Compound; Space group; Theory; Formation energy [eV/atom]
NaZnP; P6_3/mmc; SCAN; -0.52